Simulation summary

We ran ensemble Monte Carlo (on r2SCAN's valleys corrected by HSE06) on Cd2Ge2AsP3 (space group C2) and found that its drop in electron drift velocity from its peak to its value at twice the peak field is 30 %, its electron v_d,max is 2.00 10⁷ cm/s, its electron v_avg from x = 0 to 50 nm under an applied field of 100 kV/cm is 4.27 10⁷ cm/s and its electron v_d (100 kV/cm) is 0.67 10⁷ cm/s.

When ordered AgInTe₀.₅S₁.₅ (space group C2, monoclinic) is calculated with Boltzmann equation in r2SCAN, the wave-like tunneling fraction of the lattice thermal conductivity at 300 K from the Boltzmann transport equation with r2SCAN is 11.88 %, the maximum-to-minimum directional phonon thermal conductivity ratio at 300 K from the r²SCAN functional is 1.4, the κ_lat along the lowest-conductivity axis (T = 300 K, r²SCAN) is 0.67 W/mK, the mean relative phonon linewidth at 300 K (r2SCAN) is 4.3 % and the BTE-calculated mean phonon thermal conductivity κ_ph at 300 K using the r²SCAN functional is 0.79 W/mK.

We ran r²SCAN on Mg4NiIn (space group P4/mmm) and found that its calculated density is 3.84 g cm⁻³, its E_compound − E_competing phases is 74 meV per atom, its E_coh is 2.37 eV atom⁻¹ and its D(E_F) is 0.39 per eV per atom.

We ran r²SCAN on a (211)-oriented surface of LiMg₃Pb₂ (space group Pn3̄m, cubic) and found that its surface formation energy is 0.54 J/m^2.

When defect chalcopyrite CdIn₂Te₄ is calculated with AMSET (on r2SCAN's bands), the electron drift mobility in the photodiode is 426.8 cm²/(V s) and the μ_h (photodiode) is 71.2 cm²/(V s).

When Sr₃Sc₄O₉ (space group R3, rhombohedral) is calculated with HSE06, the calculated minimum direct band gap is 5.17 eV, the calculated electronic band gap E_g with SOC included is 5.13 eV, the calculated density is 4.46 g cm⁻³ and the E_compound − E_competing phases is 37 meV per atom.

When Mo2SeS3 (space group P3m1) is calculated with r2SCAN+rVV10, the calculated density is 5.44 g cm⁻³, the E_compound − E_competing phases is 7 meV per atom and the E_coh is 4.91 eV atom⁻¹.

We ran r²SCAN on Y₄Zn₃Al (space group Pmmm, orthorhombic) and found that its total magnetic moment per atom is 0.00 Bohr magnetons per atom.

When Gd₃AsS₂ (space group P3̄m1, trigonal) is calculated with r2SCAN+rVV10, the maximum magnetic moment on an individual atom is 7.04 μB, the J_s is 0.00 T, the absolute value of the spin polarization at E_F is 0.00 % and the min(E_non-FM) − E_FM is -30 meV per magnetic atom.

When BaC₄O₄ (space group I4/mcm, tetragonal) is calculated with r2SCAN+rVV10, the total magnetic moment per atom is 0.00 Bohr magnetons per atom.

We ran the bands' velocities (r2SCAN, with PBEsol's spin-orbit correction) on ScHf₃ (space group P6₃/mmc, hexagonal) and found that its Drude plasma energy at the r2SCAN level, with any correction for the spin-orbit interaction is 3.06 eV.

We ran r²SCAN on TiGeO₄ (space group I4₁md, tetragonal) (temperature: 300) and found that its max. principal κ_L (300 K, BTE, r2SCAN) is 8.19 W/mK, its mean κ_lat at 300 K with no phonon–isotope scattering (r2SCAN phonon BTE) is 7.90 W/mK, its r2SCAN BTE 4ph share of heat-carrying phonon scattering at T = 300 K is 11.2 %, its mean free path above which phonons carry half of the heat at 300 K (Boltzmann transport, r²SCAN) is 8.6 nm, its a-axis lattice thermal conductivity at 300 K (r2SCAN, phonon BTE) is 8.19 W/mK and its component of the lattice thermal conductivity tensor along b at 300 K (DFT-r2SCAN, BTE) is 8.19 W/mK.

When AgCuAl₂O₄ (space group P6̄m2, hexagonal) is calculated with r²SCAN, the bulk modulus K is 181 GPa.

When ordered MgTe₀.₇₅Se₀.₂₅ (space group P4̄m2, tetragonal) (temperature: 300) is calculated with HSE06, the lattice thermal conductivity along the c axis at 300 K (BTE, HSE06) is 9.97 W/mK.

When SrV2O6 (space group Pbcn) is calculated with r²SCAN, the calculated density is 4.27 g cm⁻³, the E_compound − E_competing phases is 23 meV per atom and the E_coh is 5.93 eV atom⁻¹.

We ran HSE06 on Ca₅Ge₂N₆ (space group C2/c, monoclinic) and found that its calculated energy gap is 3.19 eV.